## Cu₂HgSiSe₂Te₂ in C2, #5
r2SCAN meta-GGA results
remark: doubtful: the gap is so narrow that the bands may be inverted
hole conductivity effective mass (directional harmonic mean): 0.111 m_0

## NaLi₄NBr₂ in R-3m, #166
DFT (PBEsol) results
hole conductivity effective mass (directional harmonic mean): 1.032 m_0
G_H: 20.87 GPa
Young's modulus (Voigt–Reuss–Hill average): 51.94 GPa
second-order elastic constant C11: 61.88 GPa
second-order elastic constant C12: 24.36 GPa

## AgGaSe₂O₈ in C2/m, #12
r2SCAN+D3(BJ)-ATM results
remark: doubtful
hole conductivity effective mass (directional harmonic mean): 4.621 m_0

## Cs4BeAs2 in R-3m
BEEF-vdW results
hole conductivity effective mass (directional harmonic mean): 1.372 m_0